DFT results

Crystal & Symmetry & Case & Functional & Remark & Result \\
\hline
rhombohedral ScInF₆ & R3̄, rhombohedral & - & r2SCAN & without LO-TO splitting & top zone-centre optical mode 618 cm-1 \\
tetragonal HfNiAu & I4mm, tetragonal & - & r2SCAN & - & a-axis resistivity at 300 K 12 μΩ-cm; electrical resistivity along the c axis at 300 K 18 μΩ-cm \\
triclinic Ga$_{3}$AlO$_{6}$ & P$\bar{1}$, triclinic & - & r2SCAN & - & mean coefficient of linear thermal expansion at 200 K 3.4 10⁻⁶/K; mean coefficient of linear thermal expansion at 300 K 5.0 10⁻⁶/K; mean coefficient of linear thermal expansion at 400 K 5.9 10⁻⁶/K; mean coefficient of linear thermal expansion at 500 K 6.4 10⁻⁶/K; mean coefficient of linear thermal expansion at 700 K 6.9 10⁻⁶/K; mean coefficient of linear thermal expansion at 1000 K 7.2 10⁻⁶/K \\
tetragonal Ag$_{2}$CuInS$_{4}$ & I$\bar{4}$, tetragonal & temp. 300 K & r2SCAN & metallic, and in good metals electrons carry most of the heat; the lattice part leaves out scattering by electrons, so may be too high & lattice thermal conductivity along the a axis 2.9 W/(m K); lattice thermal conductivity along [010] 2.9 W/(m K); lattice thermal conductivity along [001] 2.6 W/(m K) \\